{"compound": "aluminum nitride (AlN)", "system": "scandium–hydrogen complex (Sc_Al–Hᵢ), charge -1, atom: N with 3 Al at 1.83 to 1.88 Å and 1 Sc at 2.07 Å, 2.1 Å from the defect", "method": "r²SCAN", "Bader charge of N (ground state) [e]": -2.25, "change in the Bader charge of N (from the perfect crystal) [e]": 0.15}